Calculated properties

Task: estimate the DFT-HSE06 result for tetragonal Ag1 Cl6 Cu1 Tl2 in I4/mmm.
Answer: calculated band gap with spin-orbit coupling 0.00 eV

Task: estimate the r2SCAN+U result for tetragonal F7 K1 Ni2 Tl2 in I4/mmm.
Answer: mean spins with what they induce (Ni) 2 μB

Q: What does DFT-HSE06 give for Rb2MnP4O12 in P21/c?
A: The calculated least direct gap is 5.56 eV.

Q: What does r2SCAN+rVV10 give for triclinic C13H11Br2NO in P-1?
A: The calculated band gap is 1.9 eV.

Q: What does DFT-r2SCAN give for orthorhombic Ge1 In3 O6 in Cmc21?
A: The absorption of a small sphere in water (400 to 700 nm) is 3.6 μm²/μm³ and the absorption of a small sphere in water (700 to 1350 nm) is 38 μm²/μm³.

Q: What does DFT-r2SCAN give for defect chalcopyrite zinc thiogallate?
A: The bulk over shear modulus is 1.61, the longitudinal sound speed is 4.99 km/s, the transverse sound speed is 2.91 km/s, the mean sound speed is 3.23 km/s, the Debye temperature is 349 K and the minimum lattice thermal conductivity is 0.79 W/(m K).

Q: What does DFT-r2SCAN give for orthorhombic Ba1 Ga4 O7 in Pmn21?
A: The field gradient Vzz (Ba) is 6.42 ×10²¹ V/m², the field gradient's asymmetry (Ba) is 0.14, the quadrupole coupling size (Ba) is 36.6 MHz and the highest NQR line (Ba) is 18.4 MHz.

Q: What does DFT-r2SCAN give for PbLaPaO2 in I4mm?
A: The mean Bader charge (Pb) is -1.38 e, the mean Bader charge (La) is 1.82 e, the mean Bader charge (Pa) is 2.25 e and the mean Bader charge (O) is -1.34 e.

Task: estimate the DFT-r2SCAN result for monoclinic Na3 Np1 S4 in P2/c.
Answer: electron effective mass 7.90 electron masses

Q: What does r2SCAN shifted to the HSE06 gap give for MgV2Ir3Sb3 in Cc?
A: The refractive index at long wavelengths is 4.20, the electronic permittivity is 17.7, the refractive index at 589 nm is 5.59, the birefringence at long wavelengths is 0.039, the birefringence at 589 nm is 0.306 and the onset of direct absorption at 1 per μm is 1.45 eV.

Task: estimate the DFT-r2SCAN result for RhPd2Sn2 in Cmc21.
Answer: permittivity at 633 nm (ε1) -0.20 and permittivity at 633 nm (ε2) 20

Task: estimate the DFT-r2SCAN result for cubic Cd3 F8 Hg1 in Pm-3m.
Answer: volume 13 Å³ per atom

Q: What does DFT-r2SCAN give for monoclinic Co2 Mg3 Sm4 in P2/m?
A: The resistivity times mean free path along worst axis is 36.0 ×10⁻¹⁶ Ω m².

Q: What does r2SCAN+rVV10 give for orthorhombic Br3 Li2 Rb1 in Immm?
A: The electron mass (along a) is 0.36 m_e, the electron mass (along c) is 0.37 m_e and the electron mass (along b) is 0.39 m_e.

Q: What does r2SCAN shifted to the HSE06 gap give for rhombohedral Na1 O6 Pb2 Sc1 in R3?
A: The refractive index at 589 nm (across c) is 2.64 and the refractive index at 589 nm (along c) is 2.53.

Q: What does r2SCAN with spin–orbit coupling give for IrN2 in P21/c?
A: The valence spin splitting is 0.00 meV, the valence spin splitting coefficient α is 0.00 eV Å, the conduction spin splitting is 0.00 meV and the conduction spin splitting coefficient α is 0.00 eV Å.